CeIn3 in No. 221
functional: vdW-DF3-opt2
μ_spin(Ce): 0.80 μB
measured: ordered moment 0.65 μB (AuCu3 type, for Ce)

K4Nb2S11 in Pca21, on the r2SCAN+rVV10 structure
functional: CAM-B3LYP
calculated E_gap: 5.12 eV